Within PBEsol on r2SCAN geometries, the model's only Mo atom bonded to nine Mo and one O in the electrode in a stack of monoclinic HfO2(010) sandwiched between Mo(110) electrodes with 5.6 additional O atoms/nm² (remark: atoms' shifts narrowly missed their lab check; one small model of the interface) is found to have an initial-state Mo 3d binding-energy shift (relative to the mean line inside the electrode) of 0.06 eV.